Computed values

crystal	system	theory	remark	¹¹⁵In isotropic hyperfine constant [MHz]	anisotropic ¹¹⁵In hyperfine interaction constant b (A∥ = a + 2b) [MHz]
bixbyite indium oxide	Ge–F complex (Ge_In–F_i), charge +1, spin 1/2, on the In site with 6 O at a mean 2.18 Å, about C1 symmetry, nucleus: In with 6 O at 2.10 to 2.37 Å, 2.37 Å from the atom with the most spin	DD-PBE0 on HSE06 geometries	a lower, rearranged state exists; the isotropic part lacks core polarization	-34.7	-1.53